Computed values

r²SCAN+rVV10//rev-vdW-DF2 run on conversion of adsorbed AlI₂ and adsorbed CuI into adsorbed AlI₃ and adsorbed Cu on Al-terminated θ-CuAl₂(001) (remark: this method puts whole depositions too far uphill; the surface itself rearranges) finished: surface reaction energy ΔE, each adsorbate in its own cell = 0.28 eV
ωB97M(2)//PBE0-D3(BJ) run on gas-phase reaction Mg(iPr-amd)2 + NH3 → Mg(NH2)(iPr-amd) + HiPr-amd, iPr-amd: N,N'-diisopropylacetamidinato (remark: not checked against measurements) finished: enthalpy of reaction at 298 K = 118.8 kJ/mol
r²SCAN+rVV10 run on polar orthorhombic HfO₂ (space group 29) with a cation-site Ce fraction of 12.5%, film orientation (111), biaxial strain -2%, alloy model: one Hf₂₈Ce₄O₆₄ SQS, domain state: single, tensor axes: 1 = long axis, 3 = P direction from the fluorite reference (remark: not checked against measurements) finished: out-of-plane d33,f of a substrate-clamped film = -3.36 pm/V
RPBE on rescaled r²SCAN geometries run on W (wolfram) [Im-3m], free-standing 1.11 nm thick (100) film, d = 7 ML, current parallel to [011], T = 300 K (remark: not checked against measurements; the relaxation wasn't fully converged; functionals differ widely on its moments) finished: ballistic Landauer conductance per unit width at μ − E_F = -0.2 eV = 10.4 G₀/nm, ballistic Landauer conductance per unit width at μ − E_F = -0.1 eV = 11.7 G₀/nm, ballistic Landauer conductance per unit width at μ − E_F = +0.1 eV = 13.8 G₀/nm, ballistic Landauer conductance per unit width at μ − E_F = +0.2 eV = 13.9 G₀/nm
r²SCAN+rVV10 run on bare RuAl(110) surface, surface Ru atom (bonded to H, 6 Al and 4 Ru, and to Si of the adsorbate; 0.1 Å above the adsorbate-free surface's top heavy atom; one of 2 alike) beside reacted SiH3 (split into SiH (on Ru) and 2 × H (on Ru)), at a coverage of 1.00/nm² (remark: other products may be lower) finished: internuclear distance of the ruthenium-hydrogen bond = 1.76 Å, smallest bonded Ru–Al distance = 2.58 Å, Ru-Al bond length (max) = 2.67 Å, length of the shortest ruthenium–ruthenium bond = 2.95 Å, longest Ru-Ru bond distance = 3.04 Å, surface–adsorbate Ru–Si bond length = 2.27 Å
r²SCAN run on amorphous InGaZnO4 of low density (5.53 g/cm³), In atom (bonded to 5 O; 3.46 Å from the defect) at interstitial H (charge -1; as H on metal; nearest metals In at 1.8 Å, In at 2.1 Å, Zn at 2.9 Å, In at 3.4 Å and In at 3.5 Å) (remark: such values missed their lab check, which had only other elements; a learned potential made the glass; usually not the lowest form at this charge) finished: indium-115 quadrupolar coupling C_Q = -131 MHz, quadrupolar asymmetry parameter η_Q = 0.55
vdW-DF2 run on BF₃ over Mo(110) half covered by a (2×1) O adlayer in threefold hollows, 0.89 intact molecules per nm² finished: shortest bond from adsorbate B to surface O = 1.56 Å
harmonic transition-state theory on RPBE//rev-vdW-DF2 run on elementary step Al(CH₃)₂Cl₂* + TiCl₃* → Ti(CH₃)Cl₃* + Al(CH₃)Cl₂* on the Al-terminated (110) surface of γ-TiAl (remark: may include the slab's own magnetism; the saddle is only one stage's, and another may be higher; DFT didn't follow the whole path; the saddle is mainly another motion than the bond's breaking) finished: log10 k_fwd (s⁻¹ per site, unit coverages) at 200 °C = -0.3, log10 k_fwd (s⁻¹ per site, unit coverages) at 300 °C = 1.7, log10 k_fwd (s⁻¹ per site, unit coverages) at 400 °C = 3.1
HSE06 ΔSCF on r²SCAN geometries run on amorphous phase of In-Ga-Zn-O with 5:1:6 cation stoichiometry, metal atom (of those within 4 Å) whose 1s level changes most at interstitial H (charge +1) (remark: not checked against measurements; a learned potential made the glass; without the cell's charged background, about 0.2 eV higher per unit of positive charge; some sites include a lasting rearrangement of the glass) finished: avg. ΔBE(In 3d) (8 In sites, vs. mean In BE of the defect-free film) = 0.46 eV, minimum In 3d core-level shift (CLS) across 8 In sites, referenced to the mean In binding energy in the defect-free film = 0.10 eV, In 3d core-level shift (CLS) from the mean In 3d BE of the defect-free film, maximum across the 8 sites that are In = 1.00 eV, avg. ΔBE(Zn 2p) (8 Zn sites, vs. mean Zn BE of the defect-free film) = 0.18 eV, minimum Zn 2p core-level shift (CLS) across 8 Zn sites, referenced to the mean Zn binding energy in the defect-free film = -0.58 eV, Zn 2p core-level shift (CLS) from the mean Zn 2p BE of the defect-free film, maximum across the 8 sites that are Zn = 0.66 eV
RPBE//rev-vdW-DF2 run on reaction Ti(N(CH3)2)2(Cp)* → Ti(N(CH3)2)(Cp)* + N(CH3)2* on N/Ti-terminated TiN(100) finished: activation barrier relative to the adsorbed reactant = 0.98 eV
r²SCAN + Boltzmann transport with a constant relaxation time run on Ba₂NiSi₃ [P-62m], geometry optimized at the r²SCAN level (remark: this method missed its lab check on Hall coefficients for a constant mean free path; the mean Hall coefficient's sign depends on the scattering that is assumed; so anisotropic that a polycrystal's value can lie far from the mean) finished: normal Hall coefficient at 295 K (low field along a, negative for n-type conduction) = 3.93 ×10⁻¹⁰ m³/C, low-field ordinary Hall coefficient R_H at 295 K for B ∥ c = 29.3 ×10⁻¹⁰ m³/C, orientationally averaged weak-field ordinary Hall coefficient at 295 K = 12.4 ×10⁻¹⁰ m³/C
HSE run on 3C-carborundum [F-43m], B at an interstitial site (remark: a lower state may be missing; a charge may not be stable; this method missed its lab check) finished: triple donor level (3+/2+) above E_v = 1.40 eV, triple donor level (3+/2+) below E_c = 0.83 eV, double donor level (2+/+) above E_v = 1.59 eV, double donor level (2+/+) below E_c = 0.63 eV
harmonic transition-state theory on optB88-vdW//rev-vdW-DF2 run on reaction Mo(NH2)(Cp)* → Mo(Cp)* + NH2* on Mo/N-terminated β-Mo2N(001) (remark: the same calculation in rev-vdW-DF2 missed its lab check on barriers) finished: log10(k_f/s⁻¹) at 200 °C = 3.0, log10(k_f/s⁻¹) at 300 °C = 4.8, log10(k_f/s⁻¹) at 400 °C = 6.0, log10 of the reverse rate constant in s⁻¹ at 300 °C, per site at unit coverages = 7.7
r²SCAN-D4//ωB97X-D3(BJ) run on AsH₂ + Br⁻ channel of DEA to gaseous AsH₂Br (remark: not checked against measurements) finished: thermochemical threshold at 0 K = -0.70 eV
HSE run on Sb adatom defect in free-standing monolayer WSe₂ (2H phase) (remark: not checked against measurements) finished: charge-neutral formation energy relative to the elemental solid of Sb = 2.46 eV
HSE06 on r²SCAN geometries run on amorphous phase of In-Ga-Zn-O with 3:2:1 cation stoichiometry, O atom (bonded to 4 In at 2.12 to 2.30 Å), no defects, quench #2 (remark: such values missed their lab check; a learned potential made the glass) finished: C_Q (e²qQ/h) of ¹⁷O = -2.29 MHz
HSE run on theta-aluminium oxide [C2/m], vacancy-Si pair (Vac_O–Si_Al), ground-state configuration in each charge state (remark: the supercell may bias an open shell's anisotropy; not checked against measurements) finished: Fermi level above E_V at which the stable charge state changes between +1 and 0, for a hydrostatic volume change of -1.5% = 5.506 eV, Fermi level above E_V at which the stable charge state changes between +1 and 0, for a hydrostatic volume change of +1.5% = 5.486 eV, CTL (+1/0) referenced to the valence band edge, -2% in-plane biaxial strain on (001) = 5.486 eV, CTL (+1/0) referenced to the valence band edge, +2% in-plane biaxial strain on (001) = 5.482 eV, defect level E(+1/0) − E_v, uniaxially stressed along [100] to -1% strain = 5.481 eV, defect level E(+1/0) − E_v, uniaxially stressed along [100] to +1% strain = 5.516 eV
PBE0-D3(BJ) run on gas-phase reaction Ir(dmap)3 + H2O → Ir(OH)(dmap)2 + Hdmap, dmap: 1-dimethylamino-2-propoxo finished: absolute value of the TS imaginary frequency = 783 cm-1, d_TS(O-H), breaking bond = 1.175 Å, d_TS(Ir-O), breaking bond = 2.117 Å, d(O-H) of the forming bond in the transition state = 1.260 Å, d(Ir-O) of the forming bond in the transition state = 2.076 Å
PBEsol ΔSCF on r²SCAN+rVV10 geometries run on bare NiAl(110) surface, C atom (bonded to H, O and 2 C) of intact adsorbed iPrOH, at a coverage of 1.08/nm² (remark: its lab check passed, but had no case like this; the hole is probably overscreened in this small cell) finished: binding energy E_b of the carbon 1s level with respect to the Fermi energy after calibration to one experimental line = 286.87 eV
r²SCAN+rVV10//rev-vdW-DF2 run on reaction Ir(acac)3(g) + 9/2 CH3CH(CH3)OH(g) → Ir(s) + 9/2 CH3C(CH3)O(g) + 6 CH3CHO(g) + 3/2 C2H4(g), acac: acetylacetonate (remark: this method missed its lab check, putting depositions too far uphill) finished: reaction energy from total electronic energies = 5.68 eV, free energy change of the reaction at 200 °C, 1 bar of each gas = -1.07 eV, free energy change of the reaction at 300 °C, 1 bar of each gas = -2.29 eV, free energy change of the reaction at 400 °C, 1 bar of each gas = -3.51 eV
LAK on r²SCAN geometries run on amorphous phase of In-Ga-Zn-O with 2:1:3 cation stoichiometry, In atom (bonded to 6 O; to 5 O without the defect; 3.88 Å from the defect) at an O vacancy (charge 0; the missing O was bonded to 1 In, 1 Ga and 2 Zn; nearest metals Ga at 1.7 Å, In at 1.9 Å, Zn at 2.0 Å, Zn at 2.6 Å and Ga at 2.8 Å) (remark: such values missed their lab check, which had only other elements; a learned potential made the glass; it may ionize in a larger cell) finished: indium-115 quadrupolar coupling C_Q = 128 MHz
r²SCAN run on amorphous In-Ga oxide (In:Ga = 1:1), O atom (bonded to 2 In and 1 Ga; to 3 In and 1 Ga without the defect; 2.41 Å from the defect) at an O vacancy (charge +2; the missing O was bonded to 2 In and 1 Ga; nearest metals Ga at 2.5 Å, In at 2.5 Å, In at 2.6 Å, Ga at 2.7 Å and In at 3.4 Å) (remark: not checked against measurements; a learned potential made the glass; without the cell's charged background, about 0.2 eV higher per unit of positive charge; with the core hole its sign may differ) finished: initial-state chemical shift of the O 1s binding energy from its mean in the defect-free film = 0.33 eV, initial-state O 1s core-level shift (CLS) from the same atom's binding energy in the pristine structure = -0.46 eV
r²SCAN+rVV10//rev-vdW-DF2 run on the reaction Si3H8* → SiH3SiH2* + SiH3* on Ni/Si-terminated NiSi(111) (remark: not checked against measurements) finished: surface reaction energy ΔE, each adsorbate in its own cell = -1.60 eV
r²SCAN+rVV10 run on Si₂N₂O with an amorphous structure, reaction Si-N + H2 → Si-H + H-N of one molecule with one Si-N bond, at one 1.88 Å bond picked for a low transition state and for a low product, with the attacked Si bonded to 4 N, and the leaving N to 3 Si at angles of 89° and 156° to the bond, at the transition state (remark: a learned potential made the glass) finished: wavenumber of the imaginary mode with the remaining glass immobilised = 484 cm-1, distance between the attacked Si and the leaving N = 2.43 Å, interatomic distance from the attacked Si center to the attacking H of the reacting molecule = 1.84 Å, distance of the transferred hydrogen from the incoming molecule's attacking hydrogen = 0.82 Å, leaving N–transferred H separation = 1.71 Å
ωB97M-V//ωB97X-D3(BJ) run on gas-phase dissociative electron attachment e⁻ + SiMe3I → SiMe3⁻ + I (remark: not checked against measurements) finished: thermochemical threshold at 0 K = 2.62 eV
rev-vdW-DF2 run on F_ad on Cu(111) finished: shortest F–Cu bond length between adsorbate and surface = 2.08 Å
HSE run on w-aluminium nitride, Ta on the Al site, each chemical potential set to the energy per atom of the pure element (remark: a hybrid suits this metal reservoir poorly; not checked against measurements) finished: defect formation enthalpy with the Fermi energy at midgap = 2.72 eV, energetically most favorable charge state, Fermi level halfway between VBM and CBM = 2 e, E_f(q = +2, E_F = E_VBM) = -2.88 eV, E_f(q = +1, E_F = E_VBM) = 0.46 eV, E_f(q = 0, E_F = E_VBM) = 4.49 eV, E_f(q = -1, E_F = E_VBM) = 9.71 eV
PBEsol ΔSCF on HSE06 geometries run on HfO₂ film on the In-terminated InP(001) substrate, P atom (bonded to 3 In at 2.51 to 2.54 Å; 2.0 Å into the InP from the interface) in a stack (remark: atoms' shifts narrowly missed their lab check; one small model of the interface) finished: ΔBE(P 2p) vs. the InP interior mean = -0.40 eV, P 2p core-level shift in the initial-state approximation, referenced to the mean line inside the InP = -0.39 eV, final-state (relaxation) component of the P 2p chemical shift referenced to the mean peak position inside the InP = -0.01 eV
PBE0-D3(BJ)/SMD//B3LYP-D4 with no outer waters and a literature proton hydration energy run on aqueous half-reaction [Cu(H2O)6]²⁺ + e⁻ ⇌ [Cu(H2O)4]⁺ + 2 H2O (remark: the same calculation in ωB97M-V/SMD missed its lab check; the method's mean absolute error on like measurements is 0.38 V) finished: standard electrode potential relative to the standard hydrogen electrode (SHE) = 0.55 V
r²SCAN on HSE06 geometries run on α-quartz silicon(IV) oxide, F-As pair (F_O–As_Si), charge +1, spin 1/2, about C1 symmetry, nucleus: O with 1 Si at 1.67 Å and 1 As at 1.71 Å, 1.71 Å from the atom with the most spin (remark: this charge is never the stable one; in a test radical the isotropic part was over 25% off the all-electron value) finished: ¹⁷O isotropic hyperfine coupling constant = -36.6 MHz, ¹⁷O anisotropic HFCC A_aniso (A∥ = A_iso + 2A_aniso) = -29.4 MHz
ωB97M-V//ωB97X-D3(BJ) run on GeBr → Ge + Br (gas phase) (remark: not checked against measurements; an atom's spin-orbit lowering may be too small) finished: bond dissociation energy at 0 K = 3.43 eV
DD-r²SCAN run on m-hafnium dioxide, Be on the Hf site, total spin moment of 1 μB in the -1 charge state and 0 μB in the -2 charge state (remark: it has rearranged away from the named sites; one charge is never the lowest (negative U)) finished: double acceptor level (-/2-) above E_v = 1.43 eV, double acceptor level (-/2-) below E_c = 5.15 eV